Simulation summary

tantalum (Ta) (space group Im-3m, no. 229) ((112)[-1-11] shear at a constant hydrostatic pressure of 8 GPa, other stress components relaxed, stress and strain relative to the hydrostatic state) was studied in GGA-PBEsol (remark: past the first instability in r2SCAN), where its shear stress based on instantaneous area at a shear strain γ of 17.5% equals 7.75 GPa, its shear stress based on instantaneous area at a shear strain γ of 19.8% equals 7.91 GPa, its shear stress based on instantaneous area at a shear strain γ of 21% equals 7.90 GPa, its shear stress based on instantaneous area at a shear strain γ of 22.8% equals 7.61 GPa and its shear stress based on instantaneous area at a shear strain γ of 24.5% equals 6.98 GPa.
Within r²SCAN, a trilayer of hcp Ru(0001), an N-terminated B1 TiN(111) film 7 atomic planes thick, and hcp Ru(0001), listed bottom to top (bottom layer first, near-coincidence cell with 9, 7 and 9 surface unit cells, strain no more than 1.6%, twist angles between neighbouring crystals' close-packed directions θ_1 = 19°, θ_2 = 19°) (remark: an idealized interface) is found to have an interlayer spacing between the TiN and the upper Ru of 1.77 Å, a nearest-neighbour N–Ru spacing (minimum) between the TiN and the overlying Ru of 2.00 Å and a nearest-neighbour Ti–Ru spacing (minimum) between the TiN and the overlying Ru of 2.83 Å.
the gas-phase dissociation SnH3(NEt2) → SnH3 + NEt2 was studied in r²SCAN-D4//ωB97X-D3(BJ) (remark: not checked against measurements), where its BDE at 0 K equals 2.22 eV.
A Cl atom (bonded to Si and Co of the surface) of reacted SiH2Cl2 (split into ClH2Si (on Co and Si) and Cl (on Co and Si)) on Si-terminated bare CoSi2(111) surface (outermost trilayer Si-Co-Si) (adsorbed at a surface density of 0.91 × 10¹⁴ per cm²) was studied in RPBE ΔSCF on r²SCAN+rVV10 geometries (remark: not checked against measurements; other products may be lower), where its Cl 2p3/2 core-electron binding energy shift (ΔCEBE) relative to Cl bound to Si in an isolated SiH2Cl2 molecule once the adsorbate-free substrate's work function is added equals -2.52 eV.